Calculated properties

formula	space group	functional	remark	top zone-centre optical mode [cm^-1]
CrF₄Na₂	P2₁/c	r²SCAN+U	without LO-TO splitting	522
matlockite-type barium fluoride chloride	P4/nmm	r²SCAN	without LO-TO splitting	284
BaSe₄SiSn	P2₁/m	r²SCAN+rVV10	has imaginary modes; without LO-TO splitting	434
ordered Sr₀.₅Ca₀.₅O	R-3m	r²SCAN	without LO-TO splitting	457
CdNaO₄V	Cmcm	r²SCAN	without LO-TO splitting	900
Rb2PdH4	P42/mnm	r²SCAN	without LO-TO splitting	1874
C₂H₄Ba₂F₂O₆S₂	P2₁/c	r²SCAN+rVV10	without LO-TO splitting	3140
SrLa2Se4	I-42d	r²SCAN+rVV10	without LO-TO splitting	175
Bi₂(CO₃)₃ (dibismuth tricarbonate)	I2₁3	r²SCAN	without LO-TO splitting	1499
Y5Mo2O12	C2	r²SCAN+U	has imaginary modes; without LO-TO splitting	795
AlCr₄CuS₈	F-43m	r²SCAN	without LO-TO splitting	428
AuBrF₆	P2₁	r²SCAN+rVV10	without LO-TO splitting	641